DFT results

Calculations on (111) cleavage through a layer of interstitial H in aluminum in Fm-3m (hydrogen sheet concentration 7.26/nm², equivalent to 1 in every 2 primitive planar cells, neutral supercell, split at an interlayer distance of 2.30 Å) with r2SCAN+rVV10 on r2SCAN geometries yield a change in relaxed ideal work of fracture per H atom (energy at the new surface minus that in the bulk, negative if embrittling) of -0.61 eV and a change in relaxed work of separation ΔW_sep/W_sep,0 relative to the pure crystal of -32.4 %.

Calculations on Rh(C2H5)(PF3)2* dissociation to Rh(C2H4)(PF3)2* + H* at the (111) surface of rhodium with RPBE//rev-vdW-DF2 (remark: this method puts whole depositions too far uphill) yield an energy change of the surface reaction, each species adsorbed on its own of 0.06 eV.

Calculations on the reaction SiMe3(NMe2) → SiMe3* + NMe2* (SiMe3(NMe2) = (dimethylamino)trimethylsilane) on amorphous Al2O3 with no terminating surface groups (1.11 nm² surface unit cell, gas-phase pressure of 10 Pa) with transition-state theory on HSE06-D3(BJ)//r2SCAN+rVV10 (remark: r2SCAN+rVV10 missed its lab check on sticking probabilities; one patch of a glass that a learned potential made; the product can fall back, so it assumes a further step that takes 1 s) yield a base-10 logarithm of the per-site net rate in s⁻¹ at 150 °C, assuming no competing reactions of 4.3, a base-10 logarithm of the per-site net rate in s⁻¹ at 250 °C, assuming no competing reactions of 4.1, a base-10 logarithm of the per-site net rate in s⁻¹ at 350 °C, assuming no competing reactions of 3.6 and a base-10 logarithm of the per-site net rate in s⁻¹ at 450 °C, assuming no competing reactions of 1.5.

Calculations on the gas-phase dissociative ionization e⁻ + BMeI → BI⁺ + CH3 + 2 e⁻ with CCSD(T)//ωB97X-D3(BJ) (remark: not checked against measurements) yield a thermodynamic threshold energy at 0 K of 12.09 eV.